DFT results

compound & symmetry & case & functional & result \\
\hline
SrCa₈Sb₆ & R3̄, no. 148 & (0001) surface, terminated by 3 Ca, with 3 Sb beneath, from the bulk band edges & r²SCAN+rVV10 & ionization potential 3.07 eV \\
LiSrBi & Pnma, no. 62 & (100) surface, terminated by a half-occupied layer of Sr, with Li, Bi, Bi, Li, 2 Sr and Li beneath, from the bulk band edges & HSE06 & electron affinity 0.76 eV \\